{"formula": "an adlayer of atomic I on Si-terminated PtSi(011) (axes b < a < c)", "case": "1.58 nm² cell", "xc": "rev-vdW-DF2", "work function at a coverage of 5.1 per nm² [eV]": 5.01, "mean net charge per adsorbate from Bader analysis, coverage 5.1 per nm² [e]": -0.41, "work function at a coverage of 5.7 per nm² [eV]": 4.97, "mean net charge per adsorbate from Bader analysis, coverage 5.7 per nm² [e]": -0.38, "work function at a coverage of 6.3 per nm² [eV]": 4.95, "mean net charge per adsorbate from Bader analysis, coverage 6.3 per nm² [e]": -0.36}
{"formula": "hydroxylated monoclinic ZrO2(-111), with 4.5 bridging OH per nm², carrying the product of MoCl5 → MoCl4* + Cl*", "case": "reaction MoCl4* + H2 → MoHCl3* + HCl, 1.33 nm² slab cell, gas phase at 10 Pa", "xc": "transition-state theory on rev-vdW-DF2//r2SCAN+rVV10", "remark": "not checked against measurements; an unconfirmed saddle; the precursor's own reaction is doubtful; the reference surface relaxed to a lower form; with estimated vibrations", "Arrhenius activation energy at 250 °C, relative to the adsorbed state [eV]": 1.38, "log10 k_fwd (k_fwd in s⁻¹, adsorbed reactant) at 250 °C": -0.9, "log10 of the reactive uptake coefficient at 250 °C": -15.2}
{"formula": "OH-terminated amorphous SiO2 (4.1 OH nm⁻²)", "case": "reaction O-H* + Ru(tmm)(CO)3 → O-Ru(CO)3(tmm·H)* (Ru(tmm)(CO)3 = tricarbonyl(trimethylenemethane)ruthenium) at a full inhibitor layer of butyltrihydroxysilane (bound by Si(nBu)(OH)3 + H* → SiC4H11O2* + H2O; 2.8 per nm²), less one molecule per cell,, 1.45 nm² slab cell, gas phase at 10 Pa", "xc": "transition-state theory on r2SCAN+rVV10", "remark": "not checked against measurements; one patch of a glass that a learned potential made; the slab has a lower form; with estimated vibrations", "Arrhenius activation energy at 250 °C, relative to the adsorbed state [eV]": 0.87, "base-10 logarithm of the Arrhenius A factor for reaction from the adsorbed precursor state in s⁻¹ at 250 °C": 11.9, "log10 k_fwd (k_fwd in s⁻¹, adsorbed reactant) at 250 °C": 3.5, "log10 of the reverse rate constant in s⁻¹ at 250 °C": 4.1, "log10(forward TOF / s⁻¹) at 250 °C, without the back reaction": -4.6}
{"formula": "the gas-phase dissociation ZrCp(NMe2) → ZrCp + NMe2", "xc": "ωB97M-V//ωB97X-D3(BJ)", "remark": "not checked against measurements; a ground state's spin is unsure", "BDE at 0 K [eV]": 3.81}
{"formula": "gaseous PdI2", "case": "name: palladium diiodide", "xc": "ωB97X-D3(BJ)", "distance from the palladium centre to a ligand iodine atom [Å]": 2.448, "θ_I-Pd-I [°]": 85}
{"formula": "gaseous InMe(CF3)", "case": "name: methyl(trifluoromethyl)indium", "xc": "binary-encounter-Bethe (BEB) theory on Hartree-Fock orbitals with an ωB97M-V threshold", "remark": "not checked against measurements", "Maxwellian EII rate coefficient at kT_e = 2 eV [m³/s]": 3.6e-16, "Maxwellian EII rate coefficient at kT_e = 3 eV [m³/s]": 2.2e-15, "Maxwellian EII rate coefficient at kT_e = 5 eV [m³/s]": 1.2e-14, "Maxwellian EII rate coefficient at kT_e = 10 eV [m³/s]": 6.3e-14}
{"formula": "Sn-segregated Mo(110)/TiN(001) coincidence interface", "case": "one solute atom per 0.84 nm², with TiN strained -1.9% and -4.1% to fit a 12:10 surface-cell match at 26.2° rotation", "xc": "RPBE", "remark": "the same calculation in r2SCAN missed its lab check; an idealized interface, with no sites tried inside the TiN; the fracture surfaces are metastable", "free-surface minus interface segregation energy per solute atom (Rice-Wang, negative = embrittling), with the solute on the Mo fracture surface [eV]": -2.05}
{"formula": "single Sn atom on freestanding 1T-TiS2 monolayer with one S vacancy in the top S layer", "xc": "r2SCAN+rVV10", "remark": "not checked against measurements", "Ea for penetration of the sheet from above, from the landing site [eV]": 3.28, "permeation barrier through the sheet from the lower side, relative to the adsorption site where the atom lands [eV]": 3.28}
{"formula": "the gas-phase abstraction Ru(dmpd)2 + OH → Ru(CH3C(CH2)CHC(CH2)CH2)(dmpd) + H2O", "case": "dmpd: 2,4-dimethylpentadienyl", "xc": "transition-state theory with Eckart tunneling on PW6B95-D3(BJ)//ωB97X-D3(BJ)", "remark": "not checked against measurements; overstated, as the saddle lies below the reactants", "log10 rate constant (cm3 molecule-1 s-1, 100 °C, high-P limit)": -11.3, "log10 rate constant (cm3 molecule-1 s-1, 200 °C, high-P limit)": -11.6, "log10 rate constant (cm3 molecule-1 s-1, 300 °C, high-P limit)": -11.8, "log10 rate constant (cm3 molecule-1 s-1, 400 °C, high-P limit)": -11.9}
{"formula": "freestanding MgO thin film with (100) surfaces and 8 cation layers derived from the Fm-3m rocksalt structure", "case": "2×2 cell, with 1 × (O replaced by 2 F) on each face per 35 Å² cell", "xc": "r2SCAN+rVV10", "remark": "not checked against measurements", "mean d(M–F_2c) at the surface [Å]": 2.02, "average Bader charge of 2-fold coordinated surface F [e]": -0.88, "mean d(M–F_5c) at the surface [Å]": 2.14, "average Bader charge of 5-fold coordinated surface F [e]": -0.92, "mean d(M–O_5c) at the surface [Å]": 2.09, "average Bader charge of 5-fold coordinated surface O [e]": -1.66}
{"formula": "hexagonal ZnO (P63mc) in which Ge substitutes for 2.08% of the Zn (dopant concentration 8.8×10²⁰ cm⁻³)", "case": "periodic dopants in charge state q = 0, undoped lattice parameters from r2SCAN, w/o SOC", "xc": "r2SCAN", "remark": "the same calculation in HSE06 missed its lab check", "optical (conductivity) effective mass of electrons [m₀]": 0.528, "bare free-carrier plasmon energy [eV]": 2.15}
{"formula": "V_O defect in the interface region of a-ZrO2 on a-SiO2", "case": "0.3 Å into the amorphous ZrO2 from interface 1, total charge 0, reaction: the O vacancy + H2 → 2 H on its cations", "xc": "RPBE", "remark": "one path at one site in one model; the H2 is bound to the site; may include a change elsewhere in the stack; the reactants have a lower arrangement; not checked against measurements", "barrier for the forward reaction [eV]": 0.16, "reaction energy, ΔE [eV]": -0.97}